Calculated properties

* GaB5N5As in P3m1, no. 156, lattice parameters set to GaB5N5P values: DFT-r2SCAN electronic DOS in a window of about ±0.4 eV centered on the Fermi energy 0.272 states/eV per atom
* ReW3S4Se4 in P3m1, no. 156: GFN1-xTB (tight binding) electronic DOS in a window of about ±0.4 eV centered on the Fermi energy 0.272 states/eV per atom
* W2MoReS8 (tungsten molybdenum rhenium sulfide) in Imm2, no. 44: GFN1-xTB (tight binding) (remark: doubtful: it relaxed to a cell whose proportions differ from the given one's by over 8%) electronic DOS in a window of about ±0.4 eV centered on the Fermi energy 0.218 states/eV per atom, polycrystalline shear modulus in the Voigt-Reuss-Hill approximation 25.19 GPa, aggregate Young's modulus Y (VRH) 65.70 GPa
* Ruddlesden–Popper FeSr2O3F, ferromagnetic configuration: DFT-PBEsol (remark: doubtful) electronic DOS in a window of about ±0.4 eV centered on the Fermi energy 0.317 states/eV per atom, spin polarization near the Fermi level -59.64 %
* AgCu2Al in P3m1, on the lattice of AgCu2Sn: PW91 (remark: doubtful) electronic DOS in a window of about ±0.4 eV centered on the Fermi energy 0.278 states/eV per atom
* Sr-Ca-Mg compound SrCaMg4 in P6_3mc, no. 186, -1.5% isotropic strain within the (0001) plane: DFT-PBEsol electronic DOS in a window of about ±0.4 eV centered on the Fermi energy 0.753 states/eV per atom, strain energy 2.642 meV/atom, direction-averaged in-plane stress σ_ip (positive for tension) -0.905 GPa
* CoNi4Si10 (cobalt nickel silicide) in Immm, no. 71, -1% isotropic strain within the (010) plane: DFT-PBEsol (remark: doubtful: the average over energy may be far from the value at the Fermi level itself, and can even change the other way) electronic DOS in a window of about ±0.4 eV centered on the Fermi energy 0.217 states/eV per atom
* Fe2GeSi in P-6m2, no. 187: DFT-r2SCAN electronic DOS in a window of about ±0.4 eV centered on the Fermi energy 0.603 states/eV per atom, spin polarization near the Fermi level -10.59 %, maximum local spin moment 1.883 μ_B
* Mo-Al compound MoAl5 in R-3c, no. 167: DFT-r2SCAN electronic DOS in a window of about ±0.4 eV centered on the Fermi energy 0.241 states/eV per atom
* WSeTe in Pm, no. 6: rSCAN electronic DOS in a window of about ±0.4 eV centered on the Fermi energy 0.238 states/eV per atom
* Ta8Nb2Si5 (tantalum niobium silicide) in C2/m, no. 12: r²SCAN+rVV10 (remark: doubtful: the cells may differ in a second way, such as a distortion that only some of them made, so their differences needn't come from the stated change) electronic DOS in a window of about ±0.4 eV centered on the Fermi energy 0.408 states/eV per atom
* NbSeS in P-3m1, on the lattice of MoSeS: DFT (LDA) electronic DOS in a window of about ±0.4 eV centered on the Fermi energy 0.748 states/eV per atom
* Sn5CdO6 in Pmm2, -1% biaxial strain in the (001) plane: DFT (LDA) electronic DOS in a window of about ±0.4 eV centered on the Fermi energy 0.133 states/eV per atom
* Mn3PtN (manganese platinum nitride) in P-4m2, no. 115, -3.6% isotropic strain within the (001) plane: DFT-PBEsol electronic DOS in a window of about ±0.4 eV centered on the Fermi energy 0.883 states/eV per atom, maximum local spin moment 2.427 μ_B, strain energy 37.25 meV/atom, direction-averaged in-plane stress σ_ip (positive for tension) -15.74 GPa
* InVC2 (indium vanadium carbide) in P3m1, no. 156, P3m1 ordering, 10% unlike pairs: PBE+SOC (remark: doubtful: a label or description may not fit the structure that was computed) electronic DOS in a window of about ±0.4 eV centered on the Fermi energy 0.560 states/eV per atom
* HfNbO4 (hafnium niobium oxide) in C2/m, no. 12: DFT-r2SCAN electronic DOS in a window of about ±0.4 eV centered on the Fermi energy 0.132 states/eV per atom